Compound, Space group, Case, Functional, Result, observed
NaLi2NiBe2Ga4As4, R-3m, -, DFT-PBEsol, volume 17.0 Å³ per atom, -
Sc5N4, R-3m, -, DFT-r2SCAN, energy of formation -1.94 eV per atom, -
Cu2Se, No. 2, -, DFT-HSE06, computed band gap 0.67 eV, Cu2Se (phase not stated): band gap = 1.2 eV
TlTiS2, P63/mmc, (0001) surface, DFT-r2SCAN, work function 2.71 eV, -
NiSnSe(211) surface, No. 198, non-spin-polarized, r2SCAN+rVV10, surface energy 1.02 J/m², -
Au3TaTe4, No. 215, "temperature: 900, bands: hse06, carriers: electrons, doping: 19", "strained cells' levels (r2SCAN, without spin-orbit coupling)", electrons' deformation potential 0.9 eV, -
NF3, No. 217, -, rev-vdW-DF2, net moment 0.00 μB per atom, -
zinc-blende InP, F-43m, -, "HSE06 with spin-orbit coupling where it matters, averaged at 300 K", mean hole mass in HSE06 0.54 mₑ, hole mass = 0.64 m_e (weighted average)
Pb2CoMnO6, No. 146, -, r2SCAN+U, computed least direct gap 0.88 eV; computed band gap with spin-orbit coupling 0.36 eV, -
BeSnSb2, No. 122, -, r2SCAN+rVV10, bulk modulus 54 GPa, -
delafossite AgGaO2, No. 166, -, DFT-r2SCAN, net moment 0.00 μB per atom, -
Be9Sn4Te13, No. 156, -, r2SCAN+rVV10, volume 25.8 Å³ per atom, -